DFT results

Fe3Co2Ga (C2/m) | HSE06 hybrid DFT | total magnetic moment per atom 2.13 μ_B/atom
Ti4Ir2Co (R-3m) | BEEF-vdW | total magnetic moment per atom 0.11 μ_B/atom
Co2PtNi2 (I4/mmm), (110) slab, d_slab = 3.6 Å | r2SCAN meta-GGA | total magnetic moment per atom 1.24 μ_B/atom
RhPt2Al3, thin film exposing the (110) face, thickness of about 8 Å, with substitution of the outermost Al by Ru | HSE06 hybrid DFT | total magnetic moment per atom 0.61 μ_B/atom
Ti2TaMoCo12 (Fmm2) | optPBE-vdW | total magnetic moment per atom 0.63 μ_B/atom
FeBiO4 (Cmmm) | r²SCAN+rVV10 | total magnetic moment per atom 0.82 μ_B/atom
ZnCoTe2O6 (P21/c) | N12 | total magnetic moment per atom 0.30 μ_B/atom
Ti2NbC, thin film exposing the (100) face, ~10 Å thick, indexed on the ordered crystal's axes, outermost Ti replaced by Cr | r2SCAN meta-GGA | total magnetic moment per atom 0.47 μ_B/atom
Fe6MnCo2 (R-3) | MS0 | total magnetic moment per atom 2.14 μ_B/atom
CoNi4 (I4/m), (110) slab, d_slab = 7.8 Å | r²SCAN+rVV10 | total magnetic moment per atom 1.00 μ_B/atom
MnFeS3 (P21/m), (010) slab, d_slab = 6.5 Å | DFT-LDA (remark: doubtful) | total magnetic moment per atom 0.26 μ_B/atom
MnCu3Al4 (P4/mmm), (110) slab, d_slab = 4.1 Å | r2SCAN meta-GGA | total magnetic moment per atom 0.50 μ_B/atom
BiFeO3 (R-3c) | WC | total magnetic moment per atom 0.79 μ_B/atom [experiment: BiFeO3 (perovskite): saturation moment per atom = 0.01 μB (in a saturating field, 5 K, weak ferromagnetism of canted antiferromagnet, epitaxial film, SQUID magnetometry)]
Hf4Ir4Co2Ni2Al3Ga (Fmm2) | DFT (PBEsol) | total magnetic moment per atom 0.14 μ_B/atom
Ru2Co5 (R-3m), (10-11) surface, 11.0 Å film | r²SCAN+rVV10 | total magnetic moment per atom 1.38 μ_B/atom
ScFeSi (I4/mmm), (100) slab, d_slab = 3.8 Å | r2SCAN meta-GGA | total magnetic moment per atom 0.87 μ_B/atom